According to GGA-PBEsol, a single Mo adatom on Zr(0001) (remark: functionals disagree on its spin) has a d_TS(ad–Zr), shortest, lowest-barrier hop of 2.39 Å, a vertical distance above the clean surface's outermost atom at the saddle of the minimum-barrier hop of 1.57 Å and an adatom local spin magnetic moment, magnitude, by Hirshfeld analysis at the saddle of the minimum-barrier hop of 0.00 μ_B. According to r2SCAN+rVV10, a single Ru adatom on Cu(111) with Zr in a quarter of its top layer (remark: the adatom is metastable, as it's lower once it enters or rearranges the surface; the added element's arrangement is assumed) has a nearest Zr neighbor distance at the minimum-energy binding site of 2.24 Å, a vertical distance above the outermost atom of the clean surface, at the minimum-energy site of 1.34 Å, a Bader charge in the most favourable adsorption site of -0.78 e and a magnitude of the adatom's Hirshfeld magnetic moment (spin only) at the lowest-energy site of 0.00 μ_B.